FeCo4Ni4 [I4/mmm], (001) surface, 3.5 Å film | DFT-HSE06 | net magnetic moment μ 1.63 μ_B/atom
H2V2O5 (100) [C2/m], slab thickness = 6.0 Å | DFT-r2SCAN | net magnetic moment μ 0.22 μ_B/atom
NiPdPtCo (100) [I-4m2], slab thickness = 5.6 Å | vdW-DF-cx | net magnetic moment μ 0.90 μ_B/atom
VCu2 [I4/mmm], (100) surface, 8.8 Å film | DFT-r2SCAN | net magnetic moment μ 0.28 μ_B/atom
Fe5O8 (110) [C2/m], slab thickness = 14.3 Å | HISS (remark: doubtful: the run may have ended in a false, metastable or unconverged electronic or spin state) | net magnetic moment μ 1.44 μ_B/atom
Ga2PtRh2IrMn2 [P-4m2] | WC | net magnetic moment μ 1.11 μ_B/atom
HfBi2FeO6 (010) [P2_1/c], slab thickness = 12.0 Å | DFT-HSE06 | net magnetic moment μ 0.40 μ_B/atom
Al4PtGdGe2 [C2/m] | HISS | net magnetic moment μ 0.88 μ_B/atom
NdTlS2 [R-3m], (11-20) surface, 4.1 Å film | DFT-HSE06 | net magnetic moment μ 0.75 μ_B/atom
Ni3Pt3Co (010) [Imm2], slab thickness = 7.2 Å | DFT-r2SCAN | net magnetic moment μ 0.82 μ_B/atom
EuH2 (010) [Pnma], slab thickness = 7.3 Å | DFT-PBEsol | net magnetic moment μ 2.33 μ_B/atom
OsRu2Zn3F18 [P3] | DFT (LDA) | net magnetic moment μ 0.25 μ_B/atom
Pu2ZnGa3 [R-3m] | DFT-PBEsol | net magnetic moment μ 1.78 μ_B/atom
NiPtCo2Fe2 (10-10) [P-3m1], slab thickness = 10.5 Å | BEEF-vdW | net magnetic moment μ 1.67 μ_B/atom
CoIr4Ru4 (100) [I4/mmm], slab thickness = 8.0 Å | DFT-PBEsol | net magnetic moment μ 0.14 μ_B/atom
NiCu2SiO5 [C2/m] | DFT-HSE06 | net magnetic moment μ 0.44 μ_B/atom
Ir2O2F3, slab model of the (001) surface, ≈11-Å-thick layer with the outermost F substituted by Cl, indices in the ordered crystal's lattice basis | DFT (LDA) | net magnetic moment μ 0.06 μ_B/atom
Fe5Ge3 [Im-3m] | WC | net magnetic moment μ 0.49 μ_B/atom [experiment: Fe5Ge3 (B8_2, P63/mmc): saturation moment per atom = 1 μB (0 K)]
CoRh [I4_1/amd] | BLYP | net magnetic moment μ 0.81 μ_B/atom
Al2Ni2Co, slab model of the (001) surface, ≈7-Å-thick layer with the outermost Ni substituted by Cu, indices in the ordered crystal's lattice basis | HSE12s | net magnetic moment μ 0.27 μ_B/atom
YMn2B2 [I4/mmm], (100) surface, 5.1 Å film | DFT-r2SCAN (remark: doubtful) | net magnetic moment μ 0.70 μ_B/atom
Pt2NiCo8 [Cm] | DFT-r2SCAN | net magnetic moment μ 1.50 μ_B/atom
Ni2Pd3Fe3Mn2 (110) [P4mm], slab thickness = 5.7 Å | DFT-HSE06 (remark: not the ground state) | net magnetic moment μ 2.11 μ_B/atom
SnNi5 (100) [Cmmm], slab thickness = 5.5 Å | DFT-HSE06 | net magnetic moment μ 0.61 μ_B/atom
Sr2NiF6 [P-3m1] | SCAN+rVV10 | net magnetic moment μ 0.22 μ_B/atom
UNaKCsCl6 [F-43m] | OFR2 | net magnetic moment μ 0.30 μ_B/atom
Fe2AgAl3 [P4/mmm] | DFT-r2SCAN | net magnetic moment μ 0.18 μ_B/atom
Al2Ir3Mn (10-10) [P-3m1], slab thickness = 14.7 Å | SCAN+rVV10 | net magnetic moment μ 0.69 μ_B/atom
V2NiO6 (010) [Amm2], slab thickness = 5.3 Å | DFT-HSE06 | net magnetic moment μ 0.22 μ_B/atom
CmCl3 [P63/m], (0001) surface, 4.1 Å film | DFT-HSE06 | net magnetic moment μ 1.75 μ_B/atom
VScAsPO8 [Cm] | DFT-HSE06 | net magnetic moment μ 0.17 μ_B/atom
Ni4Pd3Co (100) [I4/mmm], slab thickness = 9.2 Å | DFT-r2SCAN | net magnetic moment μ 0.81 μ_B/atom